gaseous CFClI2, name: chlorofluorodiiodomethane by ωB97X-D3(BJ) → Hirshfeld charge on C 0.02 e, Hirshfeld charge on F -0.07 e, Hirshfeld charge on Cl -0.01 e, q_Hirshfeld per I atom 0.03 e
CH3CHC(C)O(a) → CH2CHC(C)O(a) + H(a) on the Mo(321) facet by rev-vdW-DF2 (remark: not checked against measurements) → reaction energy with each species adsorbed separately -0.74 eV
monoclinic ZrO2 (P21/c), Mg on Zr's site, charge -1, spin 1/2, about C1 symmetry, nucleus: O with 2 Zr at 1.97 to 2.09 Å and 1 Mg at 2.02 Å, 2.81 Å from the atom with the most spin by r2SCAN on HSE06 geometries (remark: this charge is never the stable one) → e²qQ/h for ¹⁷O 0.94 MHz, spin-up minus spin-down electron count in the atom's Voronoi cell 0.025 electrons
α-cristobalite SiO2(101) with 4.9 single silanols per nm², reaction O-H* + AlCl3 → O-AlCl2* + HCl (first ligand exchange), 1.63 nm² cell by r2SCAN+rVV10 (remark: not checked against measurements) → ΔE_ads before reaction (negative if bound) -1.72 eV, overall reaction energy, from separated reactants to separated products -1.33 eV, energy change from separated reactants to products still adsorbed on the surface -1.69 eV, product desorption energy 0.36 eV
splitting of surface-bound OH into adsorbed hydrogen and oxygen atoms on Si-terminated NbSi2(10-12) by harmonic transition-state theory on RPBE//rev-vdW-DF2 → log₁₀ of the forward rate constant k_f (s⁻¹) at 200 °C 4.5, log₁₀ of the forward rate constant k_f (s⁻¹) at 300 °C 6.0, log₁₀ of the forward rate constant k_f (s⁻¹) at 400 °C 7.1
Al_Ga accompanied by added F near the interface of an a-SiO2 layer on a-InGaZnO4 (model #2), 6.4 Å into the a-InGaZnO4 from interface 1 by HSE06 hybrid DFT (remark: one site in one model; a metastable level; includes a wider rearrangement of the stack; its depth differs with its charge; this method missed its lab check) → trap energy E_T − E_V for the +2/+1 transition, with respect to the a-InGaZnO4 valence band 1.37 eV
amorphous InGaZnO4 of low density (5.53 g/cm³), O atom (bonded to 2 In and 1 Zn; 2.79 Å from the defect) at interstitial H (charge -1; as H on metal; nearest metals Ga at 1.7 Å, Zn at 1.8 Å, Zn at 2.1 Å, Zn at 3.3 Å and Ga at 3.7 Å) by LAK on r2SCAN geometries (remark: such values missed their lab check; a learned potential made the glass; usually not the lowest form at this charge; includes a lasting rearrangement of the glass) → C_Q (e²qQ/h) of ¹⁷O 4.55 MHz
NH3 on the Co/Si-terminated (100) surface of CoSi by optB88-vdW//rev-vdW-DF2 (remark: the same calculation in rev-vdW-DF2 missed its lab check on binding energies) → ΔG_ads (harmonic approximation, 200 °C, 10 Pa) -0.03 eV, ΔG_ads (harmonic approximation, 300 °C, 10 Pa) 0.20 eV, ΔG_ads (harmonic approximation, 400 °C, 10 Pa) 0.42 eV
reaction Cu(CF3C(O)CC(CF3)O)(hfac)* → Cu(hfac)* + CF3C(O)CC(CF3)O* on Al-terminated θ-CuAl2(001), hfac: hexafluoroacetylacetonate by harmonic transition-state theory on RPBE//rev-vdW-DF2 (remark: the saddle has no imaginary mode on a rigid slab; the surface itself rearranges; further bonds break past the saddle) → log₁₀ of the forward rate constant k_f (s⁻¹) at 200 °C 9.5, log₁₀ of the forward rate constant k_f (s⁻¹) at 300 °C 10.2, log₁₀ of the forward rate constant k_f (s⁻¹) at 400 °C 10.6, log10 of the reverse rate coefficient in s⁻¹ per surface site at 300 °C, for unit coverages of the reacting species 0.0
NH2/NH-terminated β-Si3N4(0001) (6.0 NH2 nm⁻², 6.0 NH nm⁻²), band of the symmetric N-C stretch of CH3 bonded to N (mixed with the rock of CH3 bonded to N; 2 modes per cell) at the reacting site after the step N-H* + SiMe2(NMe2)2 → N-SiMe(NMe2)2* + CH4, 1.5 nm² per periodic cell by DFT (PBEsol) (remark: not checked against measurements; the product may have lower forms; rough, from few k-points) → in-plane infrared intensity I_x + I_y per cell 210 km/mol
a-In–Ga–Zn–O with cation ratio In:Ga:Zn = 1:1:4, O atom (of a hydroxyl; neighbours Zn at 1.99 Å (which has 4 O), Zn at 2.04 Å (5 O), Zn at 2.14 Å (5 O); H at 0.984 Å; 0.98 Å from the defect) at interstitial H (charge +1; as a hydroxyl; nearest metals Zn at 2.3 Å, Zn at 2.4 Å, Zn at 2.4 Å, Zn at 2.6 Å and Zn at 2.7 Å) by r2SCAN with a full core hole (remark: such values missed their lab check; a learned potential made the glass; includes a lasting rearrangement of the glass) → defect-induced shift of the same atom's O K-edge onset 1.86 eV, O K-edge absorption centroid shift relative to the same atom without the defect 0.41 eV
gallium nitride (P63mc, no. 186), F interstitial at the a+c mixed threading dislocation core, 1/3⟨11-23⟩(1-100) slip system, dislocation line along [0001], lowest-energy core configuration found, 1 defect per 10.4 Å of dislocation length by r2SCAN meta-GGA → nearest-neighbor distance of F in bulk, q = -1 1.97 Å, Löwdin partial charge of F in the bulk for the -1 charge state -0.44 e
the reaction Ru(dmbd)(CO)2* → Ru(dmbd)(CO)* + CO* on Al-terminated RuAl(100), dmbd: 2,3-dimethylbutadiene by harmonic transition-state theory on r2SCAN+rVV10//rev-vdW-DF2 (remark: the same calculation in rev-vdW-DF2 missed its lab check on barriers) → log₁₀ of the forward rate constant k_f (s⁻¹) at 200 °C 7.4, log₁₀ of the forward rate constant k_f (s⁻¹) at 300 °C 8.1, log₁₀ of the forward rate constant k_f (s⁻¹) at 400 °C 8.5, log10 of the reverse rate coefficient in s⁻¹ per surface site at 300 °C, for unit coverages of the reacting species 6.6
gaseous TaF4(NMe3), name: tetrafluoro(trimethylamine)tantalum by ωB97M-V//ωB97X-D3(BJ) (remark: not checked against measurements) → adiabatic ionization potential 6.16 eV
H-terminated Si(100)-(2×1) (one H per dimer atom), band of the Si-H stretch of SiH bonded to three Si (4 modes per cell) at the reacting site before the step Si-H* + RuCp2 → Si-Ru(C5H5)* + CpH, 1.2 nm² per periodic cell by r2SCAN+rVV10 → harmonic vibrational frequency (intensity-weighted average) 2157 cm⁻¹, fundamental frequency in the Morse oscillator model 2076 cm⁻¹, harmonic wavenumber after deuteration (H → D) 1552 cm⁻¹
an isolated pair of neutral Cu and Ba atoms, lowest electronic state found, head-on collision, by centre-of-mass energy by scalar-relativistic Hartree-Fock (remark: not checked against measurements) → minimum interatomic separation R_min in a collision at 3 eV 2.112 Å, minimum interatomic separation R_min in a collision at 10 eV 1.697 Å, minimum interatomic separation R_min in a collision at 30 eV 1.398 Å, minimum interatomic separation R_min in a collision at 100 eV 1.109 Å, minimum interatomic separation R_min in a collision at 300 eV 0.878 Å, minimum interatomic separation R_min in a collision at 1000 eV 0.644 Å
aqueous conversion of [Ce(NH3)(H2O)8]⁴⁺ (tricapped trigonal prismatic, singlet) to [Ce(NH3)(H2O)7]⁴⁺ (square antiprismatic, singlet), mass-balanced with liquid-phase water by PBE0-D3(BJ)/SMD//B3LYP-D4 with no outer waters (remark: not checked against measurements) → change in standard Gibbs free energy at 25 °C -1.0 kJ mol⁻¹
amorphous SiOCN network in which 11% of the atoms are hydrogen (simulation cell Si40O40N18C10H14), reaction Si-C + NH3 → Si-NH2 + H-C of one molecule with one Si-C bond, one representative 1.88 Å bond forming angles of 106°, 106° and 129° at C, with 2 O, 1 N and 1 C substituents on the attacked Si and 2 H and 2 Si on the leaving C by r2SCAN+rVV10 (remark: not checked against measurements; the glass is a bond-switching model) → E(pre-reaction complex) − E(empty glass) − E(free molecule) -0.05 eV
H_i in a-In-Ga-Zn-O (In:Ga:Zn = 5:1:3), 168-atom model no. 4, E_F = E_CBM, chemical potential from ½H2 by DD-PBE0 (remark: a learned potential made the glass; the activation energy is too high, to judge by measurements) → E_form,min + E_mig (long-range), charge +1 0.42 eV
a 5-atom Mo cluster on Ru(0001), unreacted with the surface by DFT (PBEsol) (remark: the same calculation in r2SCAN+rVV10 missed its lab check) → energy of the heaped or upright form less the flat-lying form 1.33 eV
reaction TiCp(NH)Cl3* → TiCpCl3* + NH* on N/Ti-terminated TiN(100) by optB88-vdW//rev-vdW-DF2 (remark: this method puts whole depositions too far uphill) → reaction energy with each species adsorbed separately 1.64 eV
the reaction ScCl2* + H* → ScCl* + HCl* on Al/Sc-terminated Al3Sc(111) by r2SCAN+rVV10//rev-vdW-DF2 (remark: the same calculation in rev-vdW-DF2 missed its lab check; only an estimate, as no saddle converged) → activation barrier with respect to the separately adsorbed reactants 3.03 eV
gaseous Co(MeCp)(CO), name: carbonyl(methylcyclopentadienyl)cobalt by B2GP-PLYP-D3(BJ)//ωB97X-D3(BJ) (remark: not checked against measurements; the double hybrid and the other functionals disagree; spin-contaminated; an electronic state is unsure) → vertical electron affinity (VEA) -0.47 eV
gas-phase reaction Hf(CH3)2Cp2 + Si(OH)(OSiH3)3 → Hf(CH3)Cp2(OH) + Si(CH3)(OSiH3)3, second reactant: a molecular model of a lone silanol; surface modeled: silica by ωB97X-D3(BJ) → internuclear separation of the reacting Hf–C bond in the first reactant 2.25 Å, Hf-C Mayer BO (reacting bond, reactant 1) 1.07, first reactant's Hirshfeld charge on hafnium 0.53 e, length of the reacting Si–O bond in the second reactant 1.63 Å, BO_Mayer(Si–O) of the reacting bond in reactant 2 1.34, reaction-site Si charge in the second reactant from Hirshfeld population analysis 0.61 e